* hexagonal SbVSe₄ (P6̄m2, No. 187): DFT (LDA) DOS within ~0.2 eV of E_F 0.502 states/eV per atom, spin polarisation in the vicinity of the Fermi level -27.34 %, highest spin moment of any atom 0.850 μ_B
* ordered Zr₀.₅Ti₀.₅SnS₄, 2D sheet, +3% equibiaxial in-plane strain: DFT-HSE06 theoretical E_g (direct) 1.159 eV
* rutile ruthenium(IV) oxide: DFT-r2SCAN DOS within ~0.2 eV of E_F 0.484 states/eV per atom
* rhombohedral ordered In₀.₅GaAl₀.₅Se₃ (R3, No. 146): DFT-PBEsol (remark: without LO-TO splitting) highest Γ-point phonon frequency 279 cm-1